Formula, Case, Method, Remark, Result
"Si(OH)3-H oxidation at the Si-H bond (oxidant: AcOOH, solvent: water)", "3 further explicit waters, etchant at 1 mol/L, an alternative to the lowest path found, multistep oxidation", r2SCAN-D4/SMD//B3LYP-D4, this method missed its lab check, Gibbs free energy of activation ΔG‡ at 25 °C for the greatest climb from the reactants or any previously reached minimum 54.3 kJ mol⁻¹
"Si nitride Si-N bond cleavage by F⁻ (Si(OH)3-NH2 cluster, water as solvent)", "no further explicit waters, etchant at 1 mol/L, associative path", r2SCAN-D4/SMD//B3LYP-D4, "this method missed its lab check; with so few waters the separated reactants lie too high, so the etchant seems too reactive; ωB97M-V's Si-N barriers are far below those from measured etch rates", "Gibbs free energy of activation ΔG‡ at 25 °C for the greatest climb from the reactants or any previously reached minimum 54.5 kJ mol⁻¹; log10 k (Eyring, per bond, k in s⁻¹, 25 °C, 1 M etchant) 3.3"
aqueous cleavage of the Si-H bond of SiH(SiH3)2-H (a cluster model of silicon) by HF with H3O⁺, "3 further explicit waters, etchant at 1 mol/L, its parts already together, direct path with no adduct", DLPNO-CCSD(T)/CBS//B3LYP-D4 plus ωB97M-V/SMD solvation, this method missed its lab check, Gibbs free energy of activation ΔG‡ at 25 °C for the greatest climb from the reactants or any previously reached minimum 112.6 kJ mol⁻¹; common logarithm of the transition-state theory (TST) rate per bond per second with 1 molar pre-associated etchant at 25 °C -6.9
the aqueous oxidation of the Si-Ge bond of SiH2(GeH3)-GeH3 (a cluster model of SiGe) by peracetic acid, "3 further explicit waters, etchant at 1 mol/L, an alternative to the lowest path found, multistep oxidation", PBE0-D3(BJ)/SMD//B3LYP-D4, this method missed its lab check; ωB97M-V's barriers for Ge and SiGe are far above those from measured etch rates, Gibbs free energy of activation ΔG‡ at 25 °C for the greatest climb from the reactants or any previously reached minimum 104.8 kJ mol⁻¹
aqueous cleavage of the Si-N bond of Si(NH2)2F-NHSiH3 (a cluster model of silicon nitride) by NH2OH (by its O), "3 further explicit waters, etchant at 1 mol/L, an alternative to the lowest path found, associative path", LC-ωPBE-D3(BJ)/SMD//B3LYP-D4, this method missed its lab check; ωB97M-V's Si-N barriers are far below those from measured etch rates, Gibbs free energy of activation ΔG‡ at 25 °C for the greatest climb from the reactants or any previously reached minimum 64.3 kJ mol⁻¹
breaking of the Si–Cl bond in SiCl3-Cl by aqueous OH⁻, "3 further explicit waters, etchant at 1 mol/L, associative path", ωB97M-V/C-PCM//B3LYP-D4, this method missed its lab check, "Gibbs free energy of activation ΔG‡ at 25 °C for the greatest climb from the reactants or any previously reached minimum 48.8 kJ mol⁻¹; log10 k (Eyring, per bond, k in s⁻¹, 25 °C, 1 M etchant) 4.2"
aqueous-phase Ta–O bond scission by HF + H3O⁺ in the Ta2O5 model cluster TaO(OH)2-OTaO(OH)2, "3 further explicit waters, etchant at 1 mol/L, its parts already together, a path on which the metal first binds the new group", r2SCAN-D4/SMD//B3LYP-D4, "this method missed its lab check; the metal has fewer neighbors than in many solids, so may react far more easily than its film; the metal may hold too few waters; ωB97M-V's barriers on metals are below measured ones; forms with a further bridge, which can be much lower, were left out", Gibbs free energy of activation ΔG‡ at 25 °C for the greatest climb from the reactants or any previously reached minimum 67.0 kJ mol⁻¹; common logarithm of the transition-state theory (TST) rate per bond per second with 1 molar pre-associated etchant at 25 °C 1.1
Si-Si scission by HF(aq) (Si model cluster: Si(SiH3)2(OH)-SiH3), "4 further explicit waters, etchant at 1 mol/L, associative path", ωB97M-V/SMD//B3LYP-D4, this method missed its lab check, "Gibbs free energy of activation ΔG‡ at 25 °C for the greatest climb from the reactants or any previously reached minimum 90.2 kJ mol⁻¹; log10 k (Eyring, per bond, k in s⁻¹, 25 °C, 1 M etchant) -3.0; Eyring log(k2/M⁻¹ s⁻¹) per bond at 25 °C and infinite dilution -3.0"
the aqueous cleavage of the Si-Si bond of SiH2(OH)-Si(SiH3)(GeH3)2 (a cluster model of SiGe) by OH⁻, "3 further explicit waters, etchant at 1 mol/L, direct path with no adduct", PBE0-D3(BJ)/SMD//B3LYP-D4, this method missed its lab check, "Gibbs free energy of activation ΔG‡ at 25 °C for the greatest climb from the reactants or any previously reached minimum 73.0 kJ mol⁻¹; log10 k (Eyring, per bond, k in s⁻¹, 25 °C, 1 M etchant) 0.0"
aqueous cleavage of the Si-F bond of Si(OSiH3)(OH)2-F (a cluster model of fluorinated SiO2) by OH⁻, "3 further explicit waters, etchant at 1 mol/L, associative path", PBE0-D3(BJ)/SMD//B3LYP-D4, this method missed its lab check, "Gibbs free energy of activation ΔG‡ at 25 °C for the greatest climb from the reactants or any previously reached minimum 53.7 kJ mol⁻¹; log10 k (Eyring, per bond, k in s⁻¹, 25 °C, 1 M etchant) 3.4"
rupture of the silicon–carbon bond of the low-k organosilicate model compound Si(OH)2F-CH3 by the HF2⁻ anion in an aqueous medium, "3 further explicit waters, etchant at 1 mol/L, an alternative to the lowest path found, associative path", DLPNO-CCSD(T)/CBS//B3LYP-D4 plus ωB97M-V/SMD solvation, this method missed its lab check, Gibbs free energy of activation ΔG‡ at 25 °C for the greatest climb from the reactants or any previously reached minimum 150.0 kJ mol⁻¹
"aqueous Si(CH2SiH3)F2-CH2SiH3 + H2O reaction (Si–C cleavage, cluster model of SiC or SiCO)", "3 further explicit waters, in pure water, an alternative to the lowest path found, associative path", LC-ωPBE-D3(BJ)/SMD//B3LYP-D4, this method missed its lab check, Gibbs free energy of activation ΔG‡ at 25 °C for the greatest climb from the reactants or any previously reached minimum 172.7 kJ mol⁻¹
aqueous cleavage of the Si-N bond of Si(OH)3-NH2 (a cluster model of silicon nitride) by water (helped by NH4⁺), "3 further explicit waters, etchant at 1 mol/L, associative path", DLPNO-CCSD(T)/CBS//B3LYP-D4 plus ωB97M-V/SMD solvation, this method missed its lab check; ωB97M-V's Si-N barriers are far below those from measured etch rates, "Gibbs free energy of activation ΔG‡ at 25 °C for the greatest climb from the reactants or any previously reached minimum 44.4 kJ mol⁻¹; log10 k (Eyring, per bond, k in s⁻¹, 25 °C, 1 M etchant) 5.0"
HF attack on cluster-modeled low-k organosilicate (Si(CH3)(OH)2-OSi(OH)3) in water with Si-O bond rupture, "3 further explicit waters, etchant at 1 mol/L, associative path", LC-ωPBE-D3(BJ)/SMD//B3LYP-D4, this method missed its lab check, "Gibbs free energy of activation ΔG‡ at 25 °C for the greatest climb from the reactants or any previously reached minimum 76.5 kJ mol⁻¹; log10 k (Eyring, per bond, k in s⁻¹, 25 °C, 1 M etchant) -0.6"
rupture of the silicon–carbon bond of the low-k organosilicate model compound SiF3-CH3 by the OH⁻ anion in an aqueous medium, "4 further explicit waters, etchant at 1 mol/L, an alternative to the lowest path found, associative path", ωB97M-V/SMD//B3LYP-D4, this method missed its lab check, Gibbs free energy of activation ΔG‡ at 25 °C for the greatest climb from the reactants or any previously reached minimum 137.2 kJ mol⁻¹
Ge–Si bond oxidation in Ge(SiH3)3-SiH3 (SiGe model cluster) by aqueous HO2⁻, "3 further explicit waters, etchant at 1 mol/L, multistep oxidation", r2SCAN-D4/SMD//B3LYP-D4, this method missed its lab check; the vibrations don't confirm a saddle; a lower path may exist; ωB97M-V's barriers for Ge and SiGe are far above those from measured etch rates, "Gibbs free energy of activation ΔG‡ at 25 °C for the greatest climb from the reactants or any previously reached minimum 34.7 kJ mol⁻¹; log10 k (Eyring, per bond, k in s⁻¹, 25 °C, 1 M etchant) 6.7"
reaction of Si(NH2)3-NHSiF3 (SiN cluster model) with liquid water to break the Si-N bond, "3 further explicit waters, in pure water, associative path", ωB97M-V/SMD//B3LYP-D4, "this method missed its lab check; probably overstates the barrier, as another protonated group would leave first; ωB97M-V's Si-N barriers are far below those from measured etch rates", "Gibbs free energy barrier at 25 °C (largest rise from the reactants or any preceding minimum, including off-path minima) 90.7 kJ mol⁻¹; per-bond log10 TST rate (rate in s⁻¹) in water alone at T = 25 °C -3.1"
Ge–O bond cleavage in Ge(OH)2F-OGe(OH)3 (a cluster model of GeO2) by HF2⁻ in aqueous solution, "3 further explicit waters, etchant at 1 mol/L, associative path", LC-ωPBE-D3(BJ)/SMD//B3LYP-D4, this method missed its lab check, "Gibbs free energy of activation ΔG‡ at 25 °C for the greatest climb from the reactants or any previously reached minimum 36.0 kJ mol⁻¹; log10 k (Eyring, per bond, k in s⁻¹, 25 °C, 1 M etchant) 6.5"
aqueous H2O2 oxidation of the Ge–H bond in the SiGe model cluster Ge(SiH3)3–H, "3 further explicit waters, etchant at 1 mol/L, one-step oxidation", LC-ωPBE-D3(BJ)/SMD//B3LYP-D4, "this method missed its lab check; B3LYP-D4 and ωB97M-V disagree, so the saddle may be misplaced; ωB97M-V's barriers for Ge and SiGe are far above those from measured etch rates", "Gibbs free energy of activation ΔG‡ at 25 °C for the greatest climb from the reactants or any previously reached minimum 183.8 kJ mol⁻¹; log10 k (Eyring, per bond, k in s⁻¹, 25 °C, 1 M etchant) -19.4"
the aqueous cleavage of the Si-O bond of SiF3-OSiF3 (a cluster model of SiO2) by HF2⁻, "3 further explicit waters, etchant at 1 mol/L, associative path", r2SCAN-D4/SMD//B3LYP-D4, "this method missed its lab check; rough, as its top isn't a saddle; a lower path may exist", "Gibbs free energy of activation ΔG‡ at 25 °C for the greatest climb from the reactants or any previously reached minimum 51.4 kJ mol⁻¹; log10 k (Eyring, per bond, k in s⁻¹, 25 °C, 1 M etchant) 3.8"
aqueous oxidation of the Si-As bond of SiH2(OH)-AsH2 (a cluster model of arsenic-doped silicon) by HO2⁻, "3 further explicit waters, etchant at 1 mol/L, multistep oxidation", ωB97M-V/C-PCM//B3LYP-D4, this method missed its lab check, "Gibbs free energy of activation ΔG‡ at 25 °C for the greatest climb from the reactants or any previously reached minimum 34.4 kJ mol⁻¹; log10 k (Eyring, per bond, k in s⁻¹, 25 °C, 1 M etchant) 6.8"
aqueous H2O2 oxidation of the Si-C bond in a Si(OSiH3)3-CH3 cluster representing low-k SiCOH, "3 further explicit waters, etchant at 1 mol/L, an alternative to the lowest path found, one-step oxidation", r2SCAN-D4/SMD//B3LYP-D4, this method missed its lab check, Gibbs free energy of activation ΔG‡ at 25 °C for the greatest climb from the reactants or any previously reached minimum 123.5 kJ mol⁻¹
"aqueous cleavage of the Si-C bond of Si(OH)3-C≡CH (a cluster model of a low-k film, as made or after a plasma) by F⁻", "3 further explicit waters, etchant at 1 mol/L, an alternative to the lowest path found, associative path", ωB97M-V/C-PCM//B3LYP-D4, this method missed its lab check, Gibbs free energy of activation ΔG‡ at 25 °C for the greatest climb from the reactants or any previously reached minimum 44.3 kJ mol⁻¹
the aqueous oxidation of the Si-Si bond of Si(SiH3)2(OH)-SiH3 (a cluster model of silicon) by HO2⁻, "no further explicit waters, etchant at 1 mol/L, multistep oxidation", ωB97M-V/SMD//B3LYP-D4, "this method missed its lab check; with so few waters the separated reactants lie too high, so the etchant seems too reactive", "Gibbs free energy of activation ΔG‡ at 25 °C for the greatest climb from the reactants or any previously reached minimum 38.2 kJ mol⁻¹; log10 k (Eyring, per bond, k in s⁻¹, 25 °C, 1 M etchant) 6.1"
"aqueous cleavage of the Si-C bond of SiF-CH2 at a corner of the cage Si4(CH2)6, whose other corners bear H (a cluster model of SiC) by F⁻", "3 further explicit waters, etchant at 1 mol/L, associative path", PBE0-D3(BJ)/SMD//B3LYP-D4, this method missed its lab check, "Gibbs free energy of activation ΔG‡ at 25 °C for the greatest climb from the reactants or any previously reached minimum 169.3 kJ mol⁻¹; log10 k (Eyring, per bond, k in s⁻¹, 25 °C, 1 M etchant) -16.9"
Si-Si scission by H3PO4(aq) (Si model cluster: SiH(SiH3)(OH)-SiH3), "3 further explicit waters, etchant at 1 mol/L, an alternative to the lowest path found, direct path with no adduct", ωB97M-V/C-PCM//B3LYP-D4, this method missed its lab check, Gibbs free energy of activation ΔG‡ at 25 °C for the greatest climb from the reactants or any previously reached minimum 113.5 kJ mol⁻¹
the aqueous cleavage of the Ge-O bond of Ge(OH)3-OSi(OH)3 (a cluster model of SiGe's oxide) by HCl, "3 further explicit waters, etchant at 1 mol/L, its parts already together, associative path", LC-ωPBE-D3(BJ)/SMD//B3LYP-D4, this method missed its lab check, Gibbs free energy of activation ΔG‡ at 25 °C for the greatest climb from the reactants or any previously reached minimum 30.4 kJ mol⁻¹; common logarithm of the transition-state theory (TST) rate per bond per second with 1 molar pre-associated etchant at 25 °C 7.5
Si–Ge bond cleavage by aqueous OH⁻ in Si(OSiH3)3-GeH3 (a cluster model of SiGe beneath its native oxide), "3 further explicit waters, etchant at 1 mol/L, associative path", r2SCAN-D4/SMD//B3LYP-D4, this method missed its lab check; ωB97M-V's barriers for Ge and SiGe are far above those from measured etch rates, "Gibbs free energy of activation ΔG‡ at 25 °C for the greatest climb from the reactants or any previously reached minimum 41.9 kJ mol⁻¹; log10 k (Eyring, per bond, k in s⁻¹, 25 °C, 1 M etchant) 5.5"
aqueous cleavage of the Si-O bond of Si(CH3)2-O in the ring Si(CH3)2O(SiH2O)2 (a cluster model of a low-k organosilicate) by water, "3 further explicit waters, in pure water, an alternative to the lowest path found, associative path", r2SCAN-D4/SMD//B3LYP-D4, this method missed its lab check, Gibbs free energy of activation ΔG‡ at 25 °C for the greatest climb from the reactants or any previously reached minimum 120.0 kJ mol⁻¹
Si–N bond cleavage in Si(CH3)(NH2)2-NHSiH3 (a cluster model of SiCN) by HF2⁻ in aqueous solution, "3 further explicit waters, etchant at 1 mol/L, associative path", PBE0-D3(BJ)/SMD//B3LYP-D4, "this method missed its lab check; probably overstates the barrier, as another protonated group would leave first; ωB97M-V's Si-N barriers are far below those from measured etch rates", "Gibbs free energy of activation ΔG‡ at 25 °C for the greatest climb from the reactants or any previously reached minimum 70.8 kJ mol⁻¹; log10 k (Eyring, per bond, k in s⁻¹, 25 °C, 1 M etchant) 0.4"
Ge–Si bond cleavage in Ge(SiH3)(OH)2-SiH3 (a cluster model of SiGe) by HF in aqueous solution, "3 further explicit waters, etchant at 1 mol/L, associative path", PBE0-D3(BJ)/SMD//B3LYP-D4, this method missed its lab check; ωB97M-V's barriers for Ge and SiGe are far above those from measured etch rates, "Gibbs free energy of activation ΔG‡ at 25 °C for the greatest climb from the reactants or any previously reached minimum 145.5 kJ mol⁻¹; log10 k (Eyring, per bond, k in s⁻¹, 25 °C, 1 M etchant) -12.7"
H2SO4-assisted hydrolysis of the Si–O bond in the SiO2 cluster model Si(OH)2F-OSiH3 in aqueous solution, "3 further explicit waters, etchant at 1 mol/L, its parts already together, an alternative to the lowest path found, associative path", ωB97M-V/C-PCM//B3LYP-D4, this method missed its lab check, Gibbs free energy of activation ΔG‡ at 25 °C for the greatest climb from the reactants or any previously reached minimum 70.6 kJ mol⁻¹